First-principles data

Compound, Symmetry, Case, Method, Remark, Result, measured
BrCl3OW, No. 1, -, rev-vdW-DF2, -, E_form -1.3 eV/atom, -
InPd, No. 221, "(111) biaxial strain, ε = -1.5%", LAK, -, calculated VBM–CBM gap 0.0 eV, "unstrained InPd (B2, Pm-3m): band gap = 0 eV (a metal, no gap)"
W4Al3, I4/mmm, -, r2SCAN meta-GGA, -, ρ 12.57 g/cm3; ⟨d_NN⟩ 2.709 Å; cell length a 3.270 Å; cell parameter along the c axis 20.16 Å; average distance from the W site to its 9 nearest neighbors 2.731 Å, -
α-silver gallium oxide, -, "(0001) biaxial strain, ε = +0.75%", DFT (PBEsol), -, m_e* 0.33 m0, -
As4GaIn3, No. 139, under 2 GPa, DFT-LDA, -, electronic density of states near the Fermi level (within about 0.2 eV) 0.537 states/eV per atom, -
MgAgPt3Si, R3m, -, HSE06 hybrid DFT, -, E_form -0.7 eV/atom, -
CaBiSbB2O7, R3, -, MACE-MPA-0 (machine-learned potential), -, softest optical mode frequency at q = 0 (negative if unstable) 55.42 cm^-1, -
Na2MgH4, I4/mmm, -, HSE06 hybrid DFT, -, calculated E_g (direct) 5.034 eV; modulus of rigidity (Hill average) 24.50 GPa; Young's modulus E in the Hill approximation 58.53 GPa; C11 62.26 GPa; C12 12.94 GPa; C13 19.27 GPa, -
C24H15F6O8PS8, No. 2, -, r2SCAN+rVV10, -, E_form -0.5 eV/atom, -
Li2SSe3Ta2, No. 156, -, PET-OMAD-S (machine-learned potential), -, modulus of rigidity (Hill average) 47.12 GPa; Young's modulus E in the Hill approximation 116.5 GPa; C11 164.0 GPa; C12 55.22 GPa; C13 35.30 GPa; C33 105.0 GPa, -
sodium zinc antimonide, No. 129, -, rSCAN, -, electronic density of states near the Fermi level (within about 0.2 eV) 0.085 states/eV per atom, -
C8Cr3Hf2Ta3, No. 10, uniaxially strained by +1.5% along [001], r2SCAN meta-GGA, -, electronic density of states near the Fermi level (within about 0.4 eV) 0.316 states/eV per atom; spin polarization P close to the Fermi level 38.36 %; largest local spin magnetic moment μ_spin 2.419 Bohr magnetons, -
InGa4PSb4, I-4, -, MACE-MPA-0 (machine-learned potential), -, K_0 49 GPa, -
PbS3Sn2, No. 164, uniaxially strained by -2.25% along [1-100], HSE06 hybrid DFT, -, calculated VBM–CBM gap 0.0 eV, -
Ag5Cr, No. 65, -, r2SCAN meta-GGA, -, electronic density of states near the Fermi level (within about 0.2 eV) 0.287 states/eV per atom; spin polarization P close to the Fermi level -11.87 %; largest local spin magnetic moment μ_spin 4.038 Bohr magnetons, -
Al2CrGe, No. 139, +3.6% [100]/[001] shear strain, MS-B86bl, -, net magnetic moment μ 0.0 μ_B/atom, -
KrF3, P21/c, -, HSE06+D3, -, "ρ 3.303 g/cm3; ⟨d_NN⟩ 1.859 Å; cell length a 6.445 Å; b 7.150 Å; cell parameter along the c axis 6.146 Å; ∠(a, c) of the conventional cell 90.70 °", -
tetragonal calcium titanate perovskite, -, uniaxially strained by +2.4% along [100], evGW@r2SCAN, -, calculated E_g (direct) 4.886 eV, "unstrained CaTiO3 (orthorhombic perovskite, Pnma): smallest direct gap = 3.5 eV (Gamma-Gamma, approximate)"
HfCrNi6, Pmm2, -, DFT (PBEsol), -, volume 12 Å^3/atom, -
iridium disulfide, No. 205, -, DFT (PBEsol), -, K_0 188 GPa, -
Ag6Si, No. 123, -, BEEF-vdW, -, K_0 75 GPa, -
HfMoS2Te2, No. 187, -, SOGGA, doubtful: it includes the strain energy of another functional's geometry, E_form -0.8 eV/atom, -
Cs4KRbSb2, No. 189, same cell size and shape as Cs4RbKBi2, BEEF-vdW, -, calculated VBM–CBM gap 0.1 eV, -
Mn2RuAuSb2, P-4m2, +2% uniaxial strain along [110], r2SCAN meta-GGA, -, net magnetic moment μ 1.3 μ_B/atom, -